- LaRuZn, thin film exposing the (101̄0) face, ~12 Å thick, indexed on the ordered crystal's axes, outermost La replaced by Nd: r²SCAN electronic density of states near the Fermi level (within about 0.2 eV) 0.581 states/eV per atom, electron spin polarization in an energy window around EF 10.06 %, maximum site-projected spin moment 3.103 μ_B